{"compound": "(011)-oriented Ba2PbBiO6 surface", "space_group": "C2/m", "method": "DFT (r2SCAN)", "surface energy γ [J/m²]": 0.61}
{"compound": "(111)-oriented chalcopyrite ZnSnN2 surface", "method": "DFT (r2SCAN)", "remark": "may be polar", "surface energy γ [J/m²]": 1.93}
{"compound": "Rb2Si4O9", "space_group": "P63/m", "system": "(10-11) surface", "method": "DFT (r2SCAN)", "remark": "perhaps lowered by a distortion", "surface energy γ [J/m²]": 1.29}
{"compound": "(01-12)-oriented CaZrSiF2 surface", "space_group": "P3m1", "method": "DFT (r2SCAN)", "remark": "may be polar", "surface energy γ [J/m²]": 0.74}
{"compound": "(100)-oriented RbSr2BiO5 surface", "space_group": "Immm", "method": "DFT (r2SCAN)", "surface energy γ [J/m²]": 0.74}
{"compound": "(10-2)-oriented KNaAl2Sb8 surface", "space_group": "Pm", "method": "r²SCAN+rVV10", "remark": "perhaps lowered by a distortion", "surface energy γ [J/m²]": 0.56}
{"compound": "(0001)-oriented Cs6PtBi2 surface", "space_group": "R-3m", "method": "DFT (r2SCAN)", "surface energy γ [J/m²]": 0.14}
{"compound": "(301)-oriented CuGe2P3 surface", "space_group": "Imm2", "method": "DFT (r2SCAN)", "surface energy γ [J/m²]": 0.90}
{"compound": "orthorhombic AgSCN", "space_group": "Pnnm", "system": "(011) surface", "method": "DFT (r2SCAN)", "surface energy γ [J/m²]": 0.10}
{"compound": "(210)-oriented MoTc2Si surface", "space_group": "P4_2/mmc", "method": "DFT (r2SCAN)", "surface energy γ [J/m²]": 2.34}
{"compound": "(001)-oriented POBr surface", "space_group": "P2_12_12_1", "method": "r²SCAN+rVV10", "surface energy γ [J/m²]": 0.13}
{"compound": "(104)-oriented Cu4Ge11Te13 surface", "space_group": "Cm", "method": "DFT (r2SCAN)", "remark": "perhaps lowered by a distortion", "surface energy γ [J/m²]": 0.26}
{"compound": "BiTaO4", "space_group": "C2/c", "system": "(111) surface", "method": "DFT (r2SCAN)", "surface energy γ [J/m²]": 0.78}
{"compound": "(001)-oriented Rb3Zn4As4Br surface", "space_group": "Amm2", "method": "DFT (r2SCAN)", "surface energy γ [J/m²]": 0.24}
{"compound": "(102)-oriented Hg2PoSe surface", "space_group": "I-42d", "method": "r²SCAN+rVV10", "remark": "perhaps lowered by a distortion", "surface energy γ [J/m²]": 0.25}
{"compound": "(010)-oriented Cs2TeSeS surface", "space_group": "Cc", "method": "r²SCAN+rVV10", "surface energy γ [J/m²]": 0.28}
{"compound": "NdOs3IrSb12", "space_group": "R-3", "system": "(02-21) surface", "method": "DFT (r2SCAN)", "remark": "may be polar", "surface energy γ [J/m²]": 1.00}
{"compound": "TaIrGe", "space_group": "F-43m", "system": "(111) surface", "method": "r²SCAN+rVV10", "remark": "may be polar", "surface energy γ [J/m²]": 2.52}
{"compound": "Ca2Te7O16", "space_group": "C2", "system": "(001) surface", "method": "DFT (r2SCAN)", "surface energy γ [J/m²]": 0.07}
{"compound": "(210)-oriented Mg8CuAg7Sb8 surface", "space_group": "F-43m", "method": "r²SCAN+rVV10", "surface energy γ [J/m²]": 0.87}
{"compound": "(100)-oriented RbBa2Al5Si3O16 surface", "space_group": "P1", "method": "DFT (r2SCAN)", "surface energy γ [J/m²]": 1.28}
{"compound": "LiAl2NbN4", "space_group": "P21", "system": "(100) surface", "method": "DFT (r2SCAN)", "surface energy γ [J/m²]": 1.77}
{"compound": "(310)-oriented MgBe2O3 surface", "space_group": "Cmc2_1", "method": "DFT (r2SCAN)", "surface energy γ [J/m²]": 1.44}
{"compound": "(011)-oriented AgScS2 surface", "space_group": "Pnma", "method": "DFT (r2SCAN)", "remark": "perhaps lowered by a distortion", "surface energy γ [J/m²]": 0.53}
{"compound": "(01-12)-oriented Co3Ga3O8 surface", "space_group": "R-3m", "method": "DFT (r2SCAN)", "surface energy γ [J/m²]": 1.43}
{"compound": "(100)-oriented MnNiAs surface", "space_group": "F-43m", "method": "DFT (r2SCAN)", "surface energy γ [J/m²]": 1.42}
{"compound": "CaInO2", "space_group": "R-3m", "system": "(01-15) surface", "method": "DFT (r2SCAN)", "surface energy γ [J/m²]": 0.04}
{"compound": "(-111)-oriented C10H17 surface", "space_group": "P-1", "method": "r²SCAN+rVV10", "surface energy γ [J/m²]": 0.09}
{"compound": "(100)-oriented Ba2La2Ga9Al3Th2N18 surface", "space_group": "P1", "method": "DFT-PBEsol", "surface energy γ [J/m²]": 1.27}
{"compound": "(110)-oriented GaGeSi3As surface", "space_group": "P2_12_12_1", "method": "DFT (r2SCAN)", "remark": "may be polar", "surface energy γ [J/m²]": 1.14}
{"compound": "Ba3Ti3O6(BO3)2", "space_group": "P-62m", "system": "(10-11) surface", "method": "DFT (r2SCAN)", "remark": "may be polar", "surface energy γ [J/m²]": 1.22}
{"compound": "(01-12)-oriented TmSiO surface", "space_group": "R-3m", "method": "DFT (r2SCAN)", "surface energy γ [J/m²]": 1.21}